Simulation summary

* CuZnCoFeS4 (space group I-4): r²SCAN+rVV10 E_f -0.6 eV/atom
* RuAl2Si (space group No. 166): r2SCAN meta-GGA net magnetization 0.0 μB per atom